DFT results

Within r2SCAN meta-GGA, Al3Si7C8N2 (No. 115) is found to have a K_0 of 215 GPa.

Within DFT (PBEsol), a (010) slab of KNb2O4 (No. 59) is found to have an electron work function of 0.72 eV.